ZnInAsTe [Pmn21] by DD-r²SCANH with spin-orbit coupling -> computed band-gap energy 1.16 eV
SrO3 [Aea2] by an optimally tuned hybrid with spin-orbit coupling -> computed band-gap energy 6.85 eV
CdN₂Si [Pna2₁, orthorhombic] by r²SCAN+rVV10 -> computed band-gap energy 2.01 eV
GaGe₂Sb [I4̄2d, tetragonal], start: HSE06 by GW (G0W0@HSE06) -> computed band-gap energy 0.43 eV
Cu15VMo8O32 [P1] by HSE06 -> computed band-gap energy 2.02 eV
AlAsO4 [I-4] by an optimally tuned hybrid with spin-orbit coupling -> computed band-gap energy 8.89 eV
AsSe₃Y₄ [I4/mmm, tetragonal] by r²SCAN+rVV10 -> computed band-gap energy 0.00 eV
As₂S₃ [P2₁/c, monoclinic] by HSE06+D3 -> computed band-gap energy 2.51 eV; vs experimental value: band gap 2.5 eV (monoclinic)
Ba4Zr3O10 [I4/mmm] by DD-r²SCANH with spin-orbit coupling -> computed band-gap energy 5.66 eV
Ba₃O₁₂SrTi₄ [I4mm, tetragonal] by r²SCANh -> computed band-gap energy 3.09 eV
Al₂Dy₅In [I4/mcm, tetragonal] by r²SCAN (remark: 4f levels left out) -> computed band-gap energy 0.00 eV
MgOZr₃ [Cmcm, orthorhombic] by PBEsol -> computed band-gap energy 0.00 eV